| formula | symmetry | case | functional | remark | result |
|---|---|---|---|---|---|
| SnZr$_{2}$(001) surface | Pnma, #62 | 18.2 Å film | PBEsol | - | N(E) within ~0.2 eV of E$_{F}$ 0.957 states/eV per atom |
| Sc$_{4}$SiTe$_{3}$(100) surface | I4/mmm, #139 | 14.2 Å film | r2SCAN | - | N(E) within ~0.2 eV of E$_{F}$ 0.574 states/eV per atom |
| CrMo$_{2}$VN$_{4}$(11$\bar{2}$0) surface | P3m1, #156 | 6.9 Å film | PBEsol | - | N(E) within ~0.2 eV of E$_{F}$ 0.677 states/eV per atom |
| CaRhBi | Pnma | (100) surface, 10.9 Å film | r2SCAN+SOC | - | N(E) within ~0.2 eV of E$_{F}$ 0.503 states/eV per atom |
| Bi$_{2}$Ir | C2/m, #12 | - | MGGAC | - | N(E) within ~0.2 eV of E$_{F}$ 0.474 states/eV per atom |
| La$_{4}$SrSe$_{5}$ | I4/mmm, #139 | - | r2SCAN+D3(BJ) | - | N(E) within ~0.2 eV of E$_{F}$ 0.526 states/eV per atom |
| Cu$_{3}$Pd(100) surface | I4/mmm, #139 | 9.2 Å film | LDA | - | N(E) within ~0.2 eV of E$_{F}$ 0.299 states/eV per atom |
| CuNiSrSi(11$\bar{2}$0) surface | R3m, #160 | 6.1 Å film | PBEsol | - | N(E) within ~0.2 eV of E$_{F}$ 0.766 states/eV per atom |
| RhIrW(010) surface | P2$_{1}$/m, #11 | 4.3 Å film | PBEsol | - | N(E) within ~0.2 eV of E$_{F}$ 1.069 states/eV per atom |
| Ca2Mg3Ir | P63/mmc | (10-10) surface, 10.2 Å film | vdW-DF-cx | - | N(E) within ~0.2 eV of E$_{F}$ 0.622 states/eV per atom |
| La$_{5}$Mg$_{6}$Sr | - | thin (001)-oriented layer, about 8 Å thick ({110} on the underlying cubic axes), with Nd for the outermost La | PBEsol | doubtful | N(E) within ~0.2 eV of E$_{F}$ 2.899 states/eV per atom |
| Ti$_{2}$TaHfSe$_{8}$ | Cm, #8 | two-dimensional structure, 1 layer | r2SCAN+D3(BJ) | - | N(E) within ~0.2 eV of E$_{F}$ 0.383 states/eV per atom |
| SnZnNb$_{4}$C$_{2}$(11$\bar{2}$0) surface | P$\bar{6}$m2, #187 | 7.9 Å film | r2SCAN+D3(BJ) | - | N(E) within ~0.2 eV of E$_{F}$ 0.603 states/eV per atom |
| CoNb(001) surface | Pnma, #62 | 7.5 Å film | r2SCAN | - | N(E) within ~0.2 eV of E$_{F}$ 0.892 states/eV per atom |
| FeNbGe(010) surface | Pnma, #62 | 9.5 Å film | HSE12s | - | N(E) within ~0.2 eV of E$_{F}$ 0.331 states/eV per atom; electron spin polarization in an energy window around E$_{F}$ -4.58 %; maximum site-projected spin moment 3.463 μB |
| MgLaCuGa2 | I-4m2 | (100) surface, 8.5 Å film | r2SCAN | - | N(E) within ~0.2 eV of E$_{F}$ 0.458 states/eV per atom |